compound	space group	system	functional	remark	result	measured
Po3AsP	P2/m	1 + 1 superlattice	r2SCAN+D3(BJ)	-	density ρ 8.458 g/cm³; nearest-neighbor distance averaged over all atoms 2.888 Å; a 7.146 Å; b lattice parameter 4.117 Å; length of lattice vector c 10.04 Å; angle β between the conventional lattice vectors a and c 103.0 °	-
HfTi$_{6}$In	P-6m2, no. 187	-	r2SCAN meta-GGA	-	density ρ 6.548 g/cm³; nearest-neighbor distance averaged over all atoms 2.921 Å; a 5.976 Å; length of lattice vector c 4.760 Å; mean separation ⟨d⟩ between titanium and its 12 closest neighbors 2.961 Å	-
Ag4Pb2Se3S3	Cm	1 + 1 superlattice	DFT (PBEsol)	-	density ρ 6.239 g/cm³; nearest-neighbor distance averaged over all atoms 2.520 Å; a 7.201 Å; b lattice parameter 12.62 Å; length of lattice vector c 6.905 Å; angle β between the conventional lattice vectors a and c 90.29 °	-
FrCsPtH$_{2}$	P4/nmm, no. 129	4 + 4 superlattice	HSE06 hybrid DFT	-	density ρ 6.626 g/cm³; nearest-neighbor distance averaged over all atoms 2.281 Å; a 4.528 Å; length of lattice vector c 27.04 Å; mean separation ⟨d⟩ between francium and its 5 closest neighbors 3.223 Å; mean separation ⟨d⟩ between cesium and its 5 closest neighbors 3.208 Å	-
YPd$_{2}$SiP	I4mm, no. 107	-	r2SCAN meta-GGA	-	density ρ 7.181 g/cm³; nearest-neighbor distance averaged over all atoms 2.483 Å; a 4.092 Å; length of lattice vector c 9.963 Å; mean separation ⟨d⟩ between yttrium and its 16 closest neighbors 3.163 Å	-
NiPdB	P4/mbm, no. 127	1 + 1 superlattice	r2SCAN meta-GGA	-	density ρ 9.520 g/cm³; nearest-neighbor distance averaged over all atoms 2.116 Å; a 5.195 Å; length of lattice vector c 4.548 Å; mean separation ⟨d⟩ between nickel and its 15 closest neighbors 2.578 Å; mean separation ⟨d⟩ between palladium and its 15 closest neighbors 2.630 Å	-
Ru$_{2}$BC	P-6m2, no. 187	1 + 1 superlattice	r2SCAN meta-GGA	-	density ρ 9.404 g/cm³; nearest-neighbor distance averaged over all atoms 2.151 Å; a 2.890 Å; length of lattice vector c 5.494 Å; mean separation ⟨d⟩ between boron and its 6 closest neighbors 2.181 Å; mean separation ⟨d⟩ between carbon and its 6 closest neighbors 2.141 Å	-
Ba$_{4}$Sb$_{2}$Sn$_{2}$AsP	P-1, no. 2	2 + 2 superlattice	r2SCAN meta-GGA	-	density ρ 4.866 g/cm³	-
HfInN$_{2}$	P4/nmm, no. 129	2 + 2 superlattice	r2SCAN meta-GGA	-	density ρ 10.96 g/cm³; nearest-neighbor distance averaged over all atoms 2.270 Å; a 3.206 Å; length of lattice vector c 9.477 Å; mean separation ⟨d⟩ between hafnium and its 6 closest neighbors 2.303 Å; mean separation ⟨d⟩ between indium and its 6 closest neighbors 2.303 Å	-
Co$_{2}$Al$_{2}$Ga	P-3m1, no. 164	-	r2SCAN meta-GGA	-	density ρ 6.012 g/cm³; nearest-neighbor distance averaged over all atoms 2.408 Å; a 3.985 Å; length of lattice vector c 4.851 Å; mean separation ⟨d⟩ between gallium and its 6 closest neighbors 2.402 Å	-
Pb2SeS	P4/nmm	2 + 2 superlattice	DFT (PBEsol)	-	density ρ 8.050 g/cm³; nearest-neighbor distance averaged over all atoms 2.956 Å; a 4.245 Å; length of lattice vector c 12.03 Å; mean separation ⟨d⟩ between selenium and its 6 closest neighbors 3.024 Å; mean separation ⟨d⟩ between sulfur and its 6 closest neighbors 2.984 Å	-
ZrSnSe$_{2}$S$_{2}$	P-4, no. 81	2 + 2 superlattice	DFT (PBEsol)	-	density ρ 4.091 g/cm³; nearest-neighbor distance averaged over all atoms 2.466 Å; a 5.733 Å; length of lattice vector c 10.67 Å; mean separation ⟨d⟩ between selenium and its 2 closest neighbors 2.545 Å; mean separation ⟨d⟩ between sulfur and its 2 closest neighbors 2.411 Å	-
Hf2ZrSnS7Te	Pm	2 + 2 superlattice	r2SCAN+D3(BJ)	-	density ρ 5.314 g/cm³; nearest-neighbor distance averaged over all atoms 2.562 Å; a 6.433 Å; b lattice parameter 3.658 Å; length of lattice vector c 24.41 Å; angle β between the conventional lattice vectors a and c 90.20 °	-
TaNbSe$_{2}$S$_{2}$	Cm, no. 8	1 + 1 superlattice	r2SCAN+D3(BJ)	-	density ρ 6.553 g/cm³; nearest-neighbor distance averaged over all atoms 2.504 Å; a 24.86 Å; b lattice parameter 3.427 Å; length of lattice vector c 5.921 Å; angle β between the conventional lattice vectors a and c 95.01 °	-
VMoC2	P3m1	2 + 2 superlattice	DFT (PBEsol)	-	density ρ 7.328 g/cm³; nearest-neighbor distance averaged over all atoms 2.125 Å; a 2.868 Å; length of lattice vector c 10.88 Å; mean separation ⟨d⟩ between molybdenum and its 6 closest neighbors 2.179 Å; mean separation ⟨d⟩ between vanadium and its 6 closest neighbors 2.107 Å	-
BaPt2Ag2Au	Cccm	-	r2SCAN meta-GGA	-	density ρ 12.38 g/cm³; nearest-neighbor distance averaged over all atoms 2.852 Å; a 5.714 Å; b lattice parameter 9.899 Å; length of lattice vector c 8.919 Å; mean separation ⟨d⟩ between silver and its 8 closest neighbors 2.818 Å	-
ZrTiGaC	Pm, no. 6	1 + 1 superlattice	r2SCAN meta-GGA	-	density ρ 6.025 g/cm³; nearest-neighbor distance averaged over all atoms 2.314 Å; a 5.571 Å; b lattice parameter 3.199 Å; length of lattice vector c 7.081 Å; angle β between the conventional lattice vectors a and c 105.3 °	-
ordered Ta$_{0.5}$Nb$_{0.5}$S$_{2}$	P-6m2, no. 187	1 + 1 superlattice	r2SCAN+D3(BJ)	-	density ρ 5.791 g/cm³; nearest-neighbor distance averaged over all atoms 2.469 Å; a 3.326 Å; length of lattice vector c 12.03 Å; mean separation ⟨d⟩ between tantalum and its 6 closest neighbors 2.467 Å; mean separation ⟨d⟩ between niobium and its 6 closest neighbors 2.470 Å	-
Mo2RuPtSi2 (molybdenum ruthenium platinum silicide)	Pmc2_1	(1+1) SL	r2SCAN meta-GGA	-	density ρ 10.64 g/cm³; nearest-neighbor distance averaged over all atoms 2.416 Å; a 3.859 Å; b lattice parameter 7.127 Å; length of lattice vector c 6.174 Å; mean separation ⟨d⟩ between ruthenium and its 4 closest neighbors 2.377 Å	-
BSiGeAs	I2$_{1}$2$_{1}$2$_{1}$, no. 24	1 + 1 superlattice	HSE06 hybrid DFT	-	density ρ 4.570 g/cm³; nearest-neighbor distance averaged over all atoms 2.136 Å; a 5.152 Å; b lattice parameter 5.162 Å; length of lattice vector c 10.19 Å; mean separation ⟨d⟩ between silicon and its 2 closest neighbors 2.029 Å	-
AgAuAl$_{2}$	Pm, no. 6	3 + 3 superlattice	r2SCAN meta-GGA	-	density ρ 8.819 g/cm³; nearest-neighbor distance averaged over all atoms 2.633 Å; a 6.584 Å; b lattice parameter 9.373 Å; length of lattice vector c 6.584 Å; angle β between the conventional lattice vectors a and c 93.90 °	-
Cs$_{3}$Rb$_{3}$TeSe$_{5}$	P31m, no. 157	2 + 2 superlattice	r2SCAN meta-GGA	-	density ρ 3.692 g/cm³; nearest-neighbor distance averaged over all atoms 3.036 Å; a 9.702 Å; length of lattice vector c 12.99 Å; mean separation ⟨d⟩ between rubidium and its 6 closest neighbors 3.606 Å; mean separation ⟨d⟩ between cesium and its 6 closest neighbors 3.689 Å	-
LaRuIrAsSi	P4mm	1 + 1 superlattice	r2SCAN meta-GGA	-	density ρ 9.786 g/cm³; nearest-neighbor distance averaged over all atoms 2.567 Å; a 4.186 Å; length of lattice vector c 10.37 Å; mean separation ⟨d⟩ between iridium and its 4 closest neighbors 2.479 Å; mean separation ⟨d⟩ between ruthenium and its 4 closest neighbors 2.395 Å	-
SrNiSn	C2/m, no. 12	-	r2SCAN meta-GGA	doubtful	density ρ 5.830 g/cm³; nearest-neighbor distance averaged over all atoms 2.642 Å; a 12.30 Å; angle β between the conventional lattice vectors a and c 101.3 °	-
HfZrCu$_{2}$SnSiP$_{2}$	Pmm2, no. 25	1 + 1 superlattice	r2SCAN meta-GGA	-	density ρ 7.769 g/cm³; nearest-neighbor distance averaged over all atoms 2.553 Å; a 3.688 Å; b lattice parameter 3.689 Å; length of lattice vector c 9.514 Å; mean separation ⟨d⟩ between hafnium and its 12 closest neighbors 2.915 Å	-
ordered Mo$_{0.5}$W$_{0.5}$Ge$_{2}$	Cmme, no. 67	2 + 2 superlattice	r2SCAN meta-GGA	-	density ρ 10.48 g/cm³; nearest-neighbor distance averaged over all atoms 2.665 Å; a 4.699 Å; b lattice parameter 8.183 Å; length of lattice vector c 9.398 Å; mean separation ⟨d⟩ between tungsten and its 10 closest neighbors 2.712 Å	-
fcc cobalt	-	-	DFT (PBEsol)	doubtful	density ρ 9.416 g/cm³	density = 8.8 g/cm³ (fcc, 298 K)
ordered Ni$_{3}$Si$_{0.5}$Ge$_{0.5}$	Fm-3m, no. 225	1 + 1 superlattice	r2SCAN meta-GGA	-	density ρ 8.766 g/cm³; nearest-neighbor distance averaged over all atoms 2.475 Å; a 7.001 Å; mean separation ⟨d⟩ between silicon and its 12 closest neighbors 2.475 Å; mean separation ⟨d⟩ between germanium and its 12 closest neighbors 2.475 Å	-
SrNiPdGaSi	Pma2, no. 28	2 + 2 superlattice	r2SCAN meta-GGA	-	density ρ 6.489 g/cm³; nearest-neighbor distance averaged over all atoms 2.566 Å; a 5.976 Å; b lattice parameter 9.940 Å; length of lattice vector c 6.040 Å; mean separation ⟨d⟩ between palladium and its 4 closest neighbors 2.542 Å	-
ZnIn$_{2}$GeAs$_{2}$P$_{2}$	P-42$_{1}$m, no. 113	2 + 2 superlattice	HSE06 hybrid DFT	-	density ρ 4.985 g/cm³; nearest-neighbor distance averaged over all atoms 2.445 Å; a 5.787 Å; length of lattice vector c 11.53 Å; mean separation ⟨d⟩ between arsenic and its 4 closest neighbors 2.536 Å; mean separation ⟨d⟩ between phosphorus and its 4 closest neighbors 2.475 Å	-
MgFePdPt	Pmmm, no. 47	1 + 1 superlattice	DFT (PBEsol)	-	density ρ 11.00 g/cm³; nearest-neighbor distance averaged over all atoms 2.666 Å; a 3.555 Å; b lattice parameter 5.645 Å; length of lattice vector c 5.741 Å; mean separation ⟨d⟩ between platinum and its 12 closest neighbors 2.736 Å	-
Pb$_{2}$Mg$_{2}$Sn$_{2}$Te$_{3}$Se$_{3}$	Pm, no. 6	1 + 1 superlattice	DFT (PBEsol)	-	density ρ 6.477 g/cm³; nearest-neighbor distance averaged over all atoms 2.870 Å; a 7.503 Å; b lattice parameter 4.259 Å; length of lattice vector c 10.59 Å; angle β between the conventional lattice vectors a and c 90.82 °	-